DFT results

Crystal, Theory, Remark, Result
MoSe2 monolayer/Ti(0001), r2SCAN+rVV10 with HSE06 band edges, "this method failed a lab check: a barrier's change between two contacts, against spectra", Schottky barrier to the conduction band 0.753 eV; Schottky barrier to the valence band 1.052 eV
tetragonal La2BiO2(101)/orthorhombic La2TiO5(100) stack, r2SCAN+rVV10 with HSE06 band edges, this method failed a lab check: a barrier's change between two metals on one substrate, Schottky barrier to the conduction band 0.65 eV; Schottky barrier to the valence band 4.45 eV
ZnTe(110)–Hf interface, r2SCAN with HSE06 band edges, this method failed a lab check: a barrier's change between two contacts on one III–V crystal; this method failed a lab check: a barrier's change between two nitrides or other such compounds on Si or Ge, Schottky barrier to the conduction band 0.72 eV; Schottky barrier to the valence band 1.24 eV
interface of AlGaAs (81.25% Al) with AlAsP (18.75% P) grown on GaAs(110), HSE06 + SOC, -, electron barrier from Al0.8125Ga0.1875As into AlAs0.8125P0.1875 -0.167 eV; hole barrier from Al0.8125Ga0.1875As into AlAs0.8125P0.1875 0.192 eV; calculated band gap Eg of Al0.8125Ga0.1875As 1.961 eV; calculated band gap Eg of AlAs0.8125P0.1875 1.986 eV
monolayer MoSe2 on Pt(100), r2SCAN+rVV10 with HSE06 band edges, "this method failed a lab check: a barrier's change between two contacts, against spectra", Schottky barrier to the conduction band 0.981 eV; Schottky barrier to the valence band 0.824 eV
amorphous SiO2/largely crystalline HfO2 with an oxide layer whose cations are 50% Al and 50% Ra, r2SCAN meta-GGA, a learned potential made the glass, Vt shift -0.494 V; change in thickness on adding the layer 2.885 Å; relative energy per cation (crystalline oxide = 0) -0.687 eV
phosphorene monolayer/Os(0001), r2SCAN+rVV10, the sheet didn't stay whole, unrelaxed separation energy per unit area 3.403 J/m²; interface distance d 2.021 Å; contact work function 5.519 eV; vacuum level (VL) shift due to the added sheet -1.248 eV
trigonal Ta2C(0001)/tetragonal HfSiO4(101) stack, r2SCAN+rVV10, -, shortest distance across the interface 2.21 Å; interfacial dipole energy 2.07 eV